Calculated properties

formula & symmetry & system & method & remark & result \\
\hline
BaCa₂NbO₉SrTa & P3m1 & - & r²SCAN & - & formation energy -3.12 eV per atom \\
NbNi2 & Cmcm & -0.8% biaxial strain in the (001) plane & HSE & doubtful & density of states within about 0.2 eV of the Fermi level 0.344 states/eV per atom; energy relative to the unstrained cell 2.511 meV/atom; mean in-plane stress, positive in tension -3.814 GPa \\